Computed values

oxygen-vacancy–nitrogen complex near the interface of an amorphous HfO2 film on amorphous SiO2 (within non-crystalline HfO2, 1.2 Å from interface no. 1) was studied in HISS (remark: one site in one model; includes a wider rearrangement of the stack; the same calculation in HSE06 missed its lab check), where its transition level above valence band of amorphous HfO2 (+2/-1) equals 2.70 eV.
The ligand transfer F* + Zn(CH3)2 → CH3* + ZnF(CH3), which hands CH3 to a top Hf atom (originally bonded to 6 F) on (100) HfF4 surface (surface area of 1.52 nm² per cell) was studied in RPBE//r2SCAN+rVV10 (remark: not checked against measurements), where its adsorption energy before reaction (negative if bound) equals 0.28 eV, its reaction energy (from the separated reactants to the separated products) equals 1.26 eV, its reaction energy (from the separated reactants to the adsorbed products, before desorption) equals 0.53 eV and its desorption energy of the gaseous product equals 0.73 eV.
The 102 O atoms in amorphous In-Ga-Zn-O (In:Ga:Zn = 1:4:1) (defect-free quenched configuration #8) was studied in r2SCAN (remark: such values missed their lab check; a learned potential made the glass), where its mean size of the quadrupole coupling C_Q of ¹⁷O (over all) equals 4.52 MHz, its mean size of the quadrupole coupling C_Q of ¹⁷O (over the 77 bonded to 3 metals) equals 5.08 MHz and its mean size of the quadrupole coupling C_Q of ¹⁷O (over the 25 bonded to 4 metals) equals 2.79 MHz.
Within r2SCAN, substitutional Sb in cubic rhodium in Fm-3m, No. 225 is found to have a Bader charge of Sb of 0.71 e, a magnetic moment of Sb of 0 μB and a shortest Sb-Rh distance of 2.73 Å.
An ordered monolayer of the silanetriol C6H3F5O3Si (O-H* + R-Si(OH)3 → O-Si(OH)2R* + H2O, R = pentafluorophenyl) on α-Al2O3(0001) (hydroxylated, 15.3 μ-OH/nm²) (Γ = 2.56 molecules nm⁻², 1/cell) was studied in rev-vdW-DF2 (remark: this kind of calculation missed its lab check; such changes were mostly too negative; the silanes aren't cross-linked), where its change in work function on coating (the step in the vacuum level, with no band bending) equals 2.11 eV.
The reaction NH2* + H2S → SH* + NH3 (surface group's replacement) on amorphous Si2N2O with 1.7 NH2, 3.4 OH and 3.4 NH per nm² (in-plane supercell area of 1.18 nm²) was studied in r2SCAN+rVV10 (remark: one patch of a glass that a learned potential made), where its zero-point correction to the activation barrier (from the adsorbed state) equals 0.11 eV, its zero-point correction to the transition-state energy (relative to the separated reactants) equals 0.17 eV and its zero-point correction to the adsorption energy before reaction equals 0.06 eV.
Within LAK on r2SCAN geometries, an O atom (bonded to 1 In, 1 Ga and 2 Zn; 2.84 Å from the defect) at interstitial H (charge -1; as H on metal; nearest metals Zn at 1.7 Å, Zn at 1.7 Å, Ga at 2.9 Å, Zn at 3.1 Å and Ga at 3.4 Å) in amorphous In-Ga-Zn-O (In:Ga:Zn = 1:3:6) (remark: such values missed their lab check; a learned potential made the glass; usually not the lowest form at this charge) is found to have a quadrupole coupling C_Q of ¹⁷O of -2.63 MHz.
a single Zn adatom on uncoated RuAl(110) was studied in rev-vdW-DF2, where its distance to the nearest Ru atom (at the easiest hop's saddle) equals 2.40 Å, its height above the clean surface's outermost atom (at the easiest hop's saddle) equals 2.40 Å, its Bader charge (at the easiest hop's saddle) equals 0.17 e and its magnitude of its Hirshfeld spin moment (at the easiest hop's saddle) equals 0.00 μB.